Simulation summary

* TiO2 (101) [I41/amd]/rhombohedral MgTiO3 (01-12) interface: r2SCAN+rVV10 with HSE06 band edges ΔE_v (TiO2 relative to MgTiO3) 0.578 eV, ΔE_c (TiO2 relative to MgTiO3) -1.10 eV
* P4/mmm K2PtCl4(201) on Immm Rb2PtS2(001): r2SCAN+rVV10 with HSE06 band edges ΔE_v (K2PtCl4 relative to Rb2PtS2) -2.05 eV, ΔE_c (K2PtCl4 relative to Rb2PtS2) -1.39 eV
* cubic RbBr (100)/cubic BaTe (100) interface: r2SCAN+rVV10 with HSE06 band edges ΔE_v (RbBr relative to BaTe) -2.66 eV, ΔE_c (RbBr relative to BaTe) 0.658 eV
* tetragonal ZnF2 (100)/cubic GaAs (110) interface: r2SCAN+rVV10 with HSE06 band edges ΔE_v (ZnF2 relative to GaAs) -4.85 eV, ΔE_c (ZnF2 relative to GaAs) 0.00100 eV
* cubic MgS (100)/cubic Ho2O3 (100) interface: r2SCAN+rVV10 with HSE06 band edges (remark: 4f levels left out) ΔE_v (MgS relative to Ho2O3) 0.979 eV, ΔE_c (MgS relative to Ho2O3) -0.723 eV
* cubic KMgF3 (100)/orthorhombic SiS2 (110) interface, fit 2: r2SCAN+rVV10 with HSE06 band edges ΔE_v (KMgF3 relative to SiS2) -2.50 eV, ΔE_c (KMgF3 relative to SiS2) 3.42 eV
* cubic KCl (100)/chalcopyrite CuAlTe2 (110) interface: r2SCAN+rVV10 with HSE06 band edges ΔE_v (KCl relative to CuAlTe2) -3.55 eV, ΔE_c (KCl relative to CuAlTe2) 0.932 eV
* tetragonal SnO2 (100)/cubic CdTe (110) interface: r2SCAN+rVV10 with HSE06 band edges ΔE_v (SnO2 relative to CdTe) -2.52 eV, ΔE_c (SnO2 relative to CdTe) -0.958 eV
* rock-salt LiF (100)/rhombohedral Cs2O (0001) interface: r2SCAN+rVV10 with HSE06 band edges ΔE_v (LiF relative to Cs2O) -7.37 eV, ΔE_c (LiF relative to Cs2O) 2.21 eV
* tetragonal LuPO4 (110)/rhombohedral CuInO2 (01-12) interface, fit 2: r2SCAN+rVV10 with HSE06 band edges ΔE_v (LuPO4 relative to CuInO2) -3.51 eV, ΔE_c (LuPO4 relative to CuInO2) 3.09 eV
* trigonal MgCl2 (0001)/δ-ZnCl2 (010) interface: r2SCAN+rVV10 with HSE06 band edges ΔE_v (MgCl2 relative to ZnCl2) 0.00484 eV, ΔE_c (MgCl2 relative to ZnCl2) 1.44 eV
* cubic InAs (100)/orthorhombic MoO3 (100) interface: r2SCAN+rVV10 with HSE06 band edges ΔE_v (InAs relative to MoO3) 2.94 eV, ΔE_c (InAs relative to MoO3) 0.0270 eV
* cuprite Cu2O (111)/palmierite-type Ba3V2O8 (0001) interface: r2SCAN+rVV10 with HSE06 band edges ΔE_v (Cu2O relative to Ba3V2O8) 2.91 eV, ΔE_c (Cu2O relative to Ba3V2O8) -0.476 eV
* rock-salt LiF (100)/cubic BaO (100) interface: r2SCAN+rVV10 with HSE06 band edges ΔE_v (LiF relative to BaO) -4.24 eV, ΔE_c (LiF relative to BaO) 4.38 eV
* perovskite GdScO3 (100)/perovskite YScO3 (100) interface: r2SCAN+rVV10 with HSE06 band edges (remark: 4f levels left out) ΔE_v (GdScO3 relative to YScO3) 0.0289 eV, ΔE_c (GdScO3 relative to YScO3) 0.00853 eV
* cubic InSb (110)/orthorhombic Sb2S3 (100) interface: r2SCAN+rVV10 with HSE06 band edges ΔE_v (InSb relative to Sb2S3) 1.36 eV, ΔE_c (InSb relative to Sb2S3) -0.335 eV
* Fm-3m LiCl(100) on I41/a CaMoO4(001): r2SCAN+rVV10 with HSE06 band edges ΔE_v (LiCl relative to CaMoO4) 0.634 eV, ΔE_c (LiCl relative to CaMoO4) 3.71 eV
* cubic BaF2 (110)/monoclinic TiS3 (001) interface: r2SCAN+rVV10 with HSE06 band edges ΔE_v (BaF2 relative to TiS3) -2.69 eV, ΔE_c (BaF2 relative to TiS3) 5.06 eV
* cubic RbI (110)/rhombohedral RbTmO2 (10-14) interface: r2SCAN+rVV10 with HSE06 band edges (remark: 4f levels left out) ΔE_v (RbI relative to RbTmO2) -0.618 eV, ΔE_c (RbI relative to RbTmO2) -1.13 eV
* cubic KBr (100)/cubic RuSi (100) interface: r2SCAN+rVV10 with HSE06 band edges ΔE_v (KBr relative to RuSi) -3.14 eV, ΔE_c (KBr relative to RuSi) 1.68 eV
* P63mc ZnO(10-10) on P42/mnm SnO2(110): r2SCAN+rVV10 with HSE06 band edges ΔE_v (ZnO relative to SnO2) 0.748 eV, ΔE_c (ZnO relative to SnO2) 0.417 eV [expt.: the interface of ZnO with SnO2: valence band offset 0 eV (in size)]
* trigonal HfS2 (0001)/cubic AlP (110) interface: r2SCAN+rVV10 with HSE06 band edges ΔE_v (HfS2 relative to AlP) -0.502 eV, ΔE_c (HfS2 relative to AlP) -0.921 eV
* cubic NaCl (100)/tetragonal CdGeAs2 (100) interface: r2SCAN+rVV10 with HSE06 band edges ΔE_v (NaCl relative to CdGeAs2) -3.21 eV, ΔE_c (NaCl relative to CdGeAs2) 3.02 eV
* Ia-3 Y2O3(110) on Ia-3 Lu2O3(110): r2SCAN+rVV10 with HSE06 band edges ΔE_v (Y2O3 relative to Lu2O3) -0.328 eV, ΔE_c (Y2O3 relative to Lu2O3) -0.365 eV
* rock-salt MgO (100)/trigonal BaSb2O6 (11-20) interface: r2SCAN+rVV10 with HSE06 band edges ΔE_v (MgO relative to BaSb2O6) 0.307 eV, ΔE_c (MgO relative to BaSb2O6) 2.14 eV
* Fm-3m CaO(100) on Fm-3m TbN(100): r2SCAN+rVV10 with HSE06 band edges (remark: 4f levels left out) ΔE_v (CaO relative to TbN) -2.72 eV, ΔE_c (CaO relative to TbN) 1.86 eV
* Fm-3m SrF2(110) on Fm-3m PbSe(100): r2SCAN+rVV10 with HSE06 band edges ΔE_v (SrF2 relative to PbSe) -5.04 eV, ΔE_c (SrF2 relative to PbSe) 3.72 eV
* cubic ZnS (110)/orthorhombic GdAlO3 (001) interface: r2SCAN+rVV10 with HSE06 band edges (remark: 4f levels left out) ΔE_v (ZnS relative to GdAlO3) 1.81 eV, ΔE_c (ZnS relative to GdAlO3) -1.62 eV
* monoclinic HfO2 (10-1)/SiO2 (100) [P41212] interface: r2SCAN+rVV10 with HSE06 band edges ΔE_v (HfO2 relative to SiO2) 0.198 eV, ΔE_c (HfO2 relative to SiO2) -1.69 eV
* Fm-3m SrF2(110) on P-4m2 AlInAs2(112) [zincblende (110)], fit 2: r2SCAN+rVV10 with HSE06 band edges ΔE_v (SrF2 relative to AlInAs2) -5.68 eV, ΔE_c (SrF2 relative to AlInAs2) 1.99 eV
* trigonal Li2ZrF6 (10-10)/ferroelectric orthorhombic HfO2 (110) interface: r2SCAN+rVV10 with HSE06 band edges ΔE_v (Li2ZrF6 relative to HfO2) -3.94 eV, ΔE_c (Li2ZrF6 relative to HfO2) -1.00 eV
* Fm-3m NaCl(100) on I4/m Ba2CaWO6(110): r2SCAN+rVV10 with HSE06 band edges ΔE_v (NaCl relative to Ba2CaWO6) -0.641 eV, ΔE_c (NaCl relative to Ba2CaWO6) 1.80 eV